DFT results

At the optB88-vdW//rev-vdW-DF2 level, splitting of Si(CH3)3(OH)* into co-products Si(CH3)3* and OH* on the (0001) face of ruthenium (remark: not checked against measurements) shows a reaction energy at infinite separation of the adsorbed species of 0.23 eV.

According to RPBE//rev-vdW-DF2, the reaction CH3OH* + Cl* → CH3O* + HCl* on the Mo(321) surface (remark: not checked against measurements) has a reaction energy at infinite separation of the adsorbed species of 1.09 eV.